{"formula": "substrate-free 1L 2H-WSe₂ with one H adatom", "xc": "DFT-HSE06", "remark": "the same atoms are lower as another defect; such values missed their lab check", "(+/0) CTL above the VBM [eV]": 0.92, "(+/0) CTL below the CBM [eV]": 1.16, "absolute (+1/0) transition level (vacuum level = 0) [eV]": -4.55, "(0/-) CTL above the VBM [eV]": 1.72, "(0/-) CTL below the CBM [eV]": 0.36, "absolute (0/-1) transition level (vacuum level = 0) [eV]": -3.76}
{"formula": "4H-SiC", "sg": "P63mc", "case": "B on C's site next to a vacancy of C, in its lowest form at each charge", "xc": "DD-r2SCAN", "remark": "not checked against measurements", "(+/0) CTL above the VBM [eV]": 2.07, "d(ET − EV)/dp, +1/0 level [meV/GPa]": -5, "pressure coefficient of the (+1/0) transition level relative to the conduction band, as depth below the CBM [meV/GPa]": 8}
{"formula": "in-plane Mo_Se + V_Se pair in a suspended 2H-MoSe₂ monolayer", "xc": "DFT-HSE06", "remark": "such values missed their lab check", "(+/0) CTL above the VBM [eV]": 0.36, "(+/0) CTL below the CBM [eV]": 1.61, "absolute (+1/0) transition level (vacuum level = 0) [eV]": -5.36, "(0/-) CTL above the VBM [eV]": 1.39, "(0/-) CTL below the CBM [eV]": 0.58, "absolute (0/-1) transition level (vacuum level = 0) [eV]": -4.33}
{"formula": "monoclinic hafnia", "case": "Zr_{Hf}, spin magnetic moments of 0 and 1 μB in charge states 0 and -1, respectively", "xc": "DFT-HSE06", "(0/-) CTL above the VBM [eV]": 5.60, "(0/-) CTL below the CBM [eV]": 0.12}
{"formula": "α-Al2O3", "sg": "R-3c", "case": "Rh on Al's site, net spin 1 μB at charge -3 and 0 μB at charge -4", "xc": "HISS", "remark": "one charge is never the lowest (negative U); an unsure charge correction; this method missed its lab check", "(3-/4-) CTL above the VBM [eV]": 8.35, "(3-/4-) CTL below the CBM [eV]": 1.09}
{"formula": "wurtzite zinc(II) oxide", "case": "Nᵢ, spin magnetic moments of 0 and 1 μB in charge states +3 and +2, respectively", "xc": "HISS", "remark": "the same atoms are lower as another defect; one charge is never the lowest (negative U); this method missed its lab check", "(3+/2+) CTL above the VBM [eV]": 1.06, "(3+/2+) CTL below the CBM [eV]": 2.40}
{"formula": "IGZO (InGaZnO₄)", "sg": "#10", "case": "Pt_{Ga}, cation-ordered structure, total magnetic moment 1 μB for q = 0 and 0 μB for q = -1", "xc": "DFT-HSE06", "(0/-) CTL above the VBM [eV]": 2.43, "(0/-) CTL below the CBM [eV]": 0.59}
{"formula": "wurtzite GaN", "sg": "P63mc", "case": "Pt on Ga's site, net spin 2 μB at charge -1 and 1 μB at charge -2", "xc": "DFT-r2SCAN", "remark": "one charge would lose its carrier to a band; this method missed its lab check", "(-/2-) CTL above the VBM [eV]": 2.54, "(-/2-) CTL below the CBM [eV]": -0.17}
{"formula": "substitutional Re on the Hf site in freestanding 1T-HfS₂ monolayer", "xc": "dielectric-dependent range-separated hybrid r2SCAN", "remark": "such values missed their lab check", "(+/0) CTL above the VBM [eV]": 0.46, "(+/0) CTL below the CBM [eV]": 2.59, "absolute (+1/0) transition level (vacuum level = 0) [eV]": -7.03, "(0/-) CTL above the VBM [eV]": 2.33, "(0/-) CTL below the CBM [eV]": 0.72, "absolute (0/-1) transition level (vacuum level = 0) [eV]": -5.16}
{"formula": "O-site N in amorphous Ga-Zn mixed oxide ([Ga]:[Zn] = 2:1)", "case": "at an O site with original bond lengths of 1.84 and 1.88 Å (Ga–O) and 1.96 Å (Zn–O)", "xc": "DFT-HSE06", "remark": "a learned potential made the glass; not checked against measurements, and a related check on crystals missed; one site in one model", "(+/-) CTL above the VBM [eV]": 1.26}
{"formula": "diamond-cubic germanium", "sg": "#227", "case": "S_{Ge}", "xc": "DFT-HSE06", "remark": "an unsure finite-size correction; spin-orbit coupling matters here, and is left out; this method missed its lab check", "(+/0) CTL above the VBM [eV]": 0.51, "(+/0) CTL below the CBM [eV]": 0.25, "experimental value": "Ge (Fd-3m): defect level below the conduction band 0.3 eV (for S, donor (+/0), substitutional)"}
{"formula": "h-boron nitride", "sg": "#194", "case": "Ti_{B}", "xc": "DFT-HSE06", "remark": "less sure for a partly filled d or f shell; the host's gap may be too narrow; this method missed its lab check", "(+/0) CTL above the VBM [eV]": 3.11, "(+/0) CTL below the CBM [eV]": 2.41, "(0/-) CTL above the VBM [eV]": 4.52, "(0/-) CTL below the CBM [eV]": 0.99}
{"formula": "Ti substituting for Mo adjacent to V_Te in free-standing monolayer 2H-MoTe₂", "xc": "r2SCAN+rVV10 + spin-orbit coupling", "remark": "such values missed their lab check", "(-/2-) CTL above the VBM [eV]": 1.08, "(-/2-) CTL below the CBM [eV]": -0.04, "absolute (-1/-2) transition level (vacuum level = 0) [eV]": -3.87}
{"formula": "ZrO2", "sg": "Pca21", "case": "Gd on Zr's site", "xc": "DFT-HSE06", "remark": "the host's gap may be too narrow; not checked against measurements; 4f levels left out", "(+/-) CTL above the VBM [eV]": 0.81, "(+/-) CTL below the CBM [eV]": 4.72}
{"formula": "diamond cubic silicon", "sg": "#227", "case": "substitutional vanadium, minimum-energy configuration at every charge state", "xc": "DFT-HSE06", "remark": "the spin is unsure", "(0/-) CTL above the VBM [eV]": 0.22, "d(ET − EV)/dp, 0/-1 level [meV/GPa]": 6, "pressure coefficient of the (0/-1) transition level relative to the conduction band, as depth below the CBM [meV/GPa]": -23}
{"formula": "amorphous gallium zinc oxide (Ga:Zn = 1:5 in atomic ratio) with interstitial oxygen", "case": "peroxide site, bond lengths at q = 0: O(1)–Ga 1.94 Å, O(1)–Zn 2.05 and 2.23 Å, O(2)–Zn 1.97 and 2.14 Å", "xc": "HSE06 (relaxed in HSE06)", "remark": "a learned potential made the glass; not checked against measurements, and a related check on crystals missed; one site in one model", "(0/2-) CTL above the VBM [eV]": 1.41}
{"formula": "alpha-aluminium fluoride", "case": "Sb_{Al}", "xc": "DFT-HSE06", "remark": "a charge may not be stable; the host's gap may be too narrow", "(2+/+) CTL above the VBM [eV]": 3.98, "(2+/+) CTL below the CBM [eV]": 6.55, "(+/0) CTL above the VBM [eV]": 4.07, "(+/0) CTL below the CBM [eV]": 6.46, "(2-/3-) CTL above the VBM [eV]": 10.46, "(2-/3-) CTL below the CBM [eV]": 0.07}
{"formula": "interstitial Ga in organosilicate glass (SiCOH) with CH₂ making up a quarter of the inter-silicon bridges", "case": "ensemble mean over amorphous models, lowest-energy site in each", "xc": "r2SCAN+rVV10 on r2SCAN geometries", "remark": "not checked against measurements; the glass is a bond-switching model", "(+/0) CTL above the VBM [eV]": 3.59}
{"formula": "Pd adsorbed on free-standing monolayer 1T-PtSe₂", "xc": "r2SCAN+rVV10", "remark": "such values missed their lab check", "(+/0) CTL above the VBM [eV]": 0.06, "(+/0) CTL below the CBM [eV]": 1.51, "absolute (+1/0) transition level (vacuum level = 0) [eV]": -5.89, "(0/-) CTL above the VBM [eV]": 1.72, "(0/-) CTL below the CBM [eV]": -0.15, "absolute (0/-1) transition level (vacuum level = 0) [eV]": -4.23}
{"formula": "alpha-silicon nitride", "sg": "#159", "case": "Y_{Si}, 6c site, 4-fold coordinated by nitrogen, average site–N distance 1.74 Å", "xc": "r2SCAN with HSE06 band edges", "remark": "the carriers may be the host's own; a charge may not be stable; less sure for a partly filled d or f shell; the host's gap may be too narrow; this method missed its lab check", "(2+/0) CTL above the VBM [eV]": 0.30, "(2+/0) CTL below the CBM [eV]": 5.83}
{"formula": "alpha-quartz silicon dioxide", "case": "Te_{O}, spin magnetic moments of 1 and 0 μB in charge states +1 and 0, respectively", "xc": "DD-r2SCAN", "(+/0) CTL above the VBM [eV]": 4.49, "(+/0) CTL below the CBM [eV]": 6.09}
{"formula": "alpha-gallium(III) oxide", "sg": "#167", "case": "Clᵢ", "xc": "r2SCAN with HSE06 band edges", "remark": "a lower state may be missing; an unsure finite-size correction; the host's gap may be too narrow", "(5+/3+) CTL above the VBM [eV]": 1.08, "(5+/3+) CTL below the CBM [eV]": 3.55}
{"formula": "silicon carbodiimide nitride (Si₂CN₄)", "sg": "#41", "case": "Asᵢ", "xc": "r2SCAN with HSE06 band edges", "remark": "a lower state may be missing; the host's gap may be too narrow", "(+/0) CTL above the VBM [eV]": 2.23, "(+/0) CTL below the CBM [eV]": 3.54, "(0/-) CTL above the VBM [eV]": 2.95, "(0/-) CTL below the CBM [eV]": 2.83}
{"formula": "ordered Hf₀.₅Zr₀.₅O₂", "sg": "#2", "case": "P_{O}, ordered alloy, Wyckoff position 2i with 1 Hf, 2 Zr and 1 O neighbors at an average distance of 2.20 Å", "xc": "G₀W₀@r2SCAN + r2SCAN relaxation energies", "remark": "the host's gap may be too narrow; not converged with the cell's size; not checked against measurements", "(3+/+) CTL above the VBM [eV]": 3.03, "(+/-) CTL above the VBM [eV]": 3.53}
{"formula": "zinc-blende aluminium phosphide", "case": "Asᵢ", "xc": "G₀W₀@r2SCAN + r2SCAN relaxation energies", "remark": "a lower state may be missing; the guest may have taken a host atom's site; an unsure finite-size correction; not converged with the cell's size; not checked against measurements", "(3+/+) CTL above the VBM [eV]": 0.54}
{"formula": "adatom of S on free-standing monolayer MoS2 (2H) under 2% biaxial compression", "xc": "rev-vdW-DF2", "remark": "such values missed their lab check", "(0/-) CTL above the VBM [eV]": 2.06, "(0/-) CTL below the CBM [eV]": -0.25, "absolute (0/-1) transition level (vacuum level = 0) [eV]": -4.01}
{"formula": "CaF2", "sg": "Fm-3m", "case": "vacancy of Ca, in its lowest form at each charge", "xc": "DFT-r2SCAN", "remark": "not checked against measurements", "(-/2-) CTL above the VBM [eV]": 0.88, "d(ET − EV)/dp, -1/-2 level [meV/GPa]": 45, "pressure coefficient of the (-1/-2) transition level relative to the conduction band, as depth below the CBM [meV/GPa]": 22}
{"formula": "rutile MgF2", "sg": "P42/mnm", "case": "Hf on Mg's site", "xc": "DD-RSH-CAM", "remark": "spin-orbit coupling matters here, and is left out; less sure for a partly filled d or f shell; the host's gap may be too wide", "(2+/+) CTL above the VBM [eV]": 9.30, "(2+/+) CTL below the CBM [eV]": 4.90, "(+/0) CTL above the VBM [eV]": 11.85, "(+/0) CTL below the CBM [eV]": 2.35, "(0/-) CTL above the VBM [eV]": 12.57, "(0/-) CTL below the CBM [eV]": 1.64}
{"formula": "substitutional P on the Se site in freestanding 1T-HfSe₂ monolayer", "xc": "r2SCAN+rVV10", "remark": "depends on the cell's size; one charge is never the lowest in HSE06 (negative U); such values missed their lab check", "(+/0) CTL above the VBM [eV]": -0.38, "(+/0) CTL below the CBM [eV]": 1.33, "absolute (+1/0) transition level (vacuum level = 0) [eV]": -6.28}
{"formula": "Bi adsorbed on free-standing monolayer 1T-PtS₂", "xc": "r2SCAN+rVV10 + spin-orbit coupling", "remark": "its spin or shape changed in this method; such values missed their lab check", "(2+/+) CTL above the VBM [eV]": -0.76, "(2+/+) CTL below the CBM [eV]": 2.78, "absolute (+2/+1) transition level (vacuum level = 0) [eV]": -7.36}
{"formula": "tetragonal BTO", "sg": "#99", "case": "Cr_{Ba}", "xc": "DFT-HSE06", "remark": "the perfect host is probably unstable at 0 K; less sure for a partly filled d or f shell; a charge may not be stable; the host's gap is unsure; this method missed its lab check", "(4+/3+) CTL above the VBM [eV]": 0.04, "(4+/3+) CTL below the CBM [eV]": 3.33}
{"formula": "substitutional Ta on the Zr site in freestanding 1T-ZrSe₂ monolayer", "xc": "dielectric-dependent range-separated hybrid r2SCAN", "remark": "a charge is only barely stable; such values missed their lab check", "(-/2-) CTL above the VBM [eV]": 1.76, "(-/2-) CTL below the CBM [eV]": 0.06, "absolute (-1/-2) transition level (vacuum level = 0) [eV]": -4.74}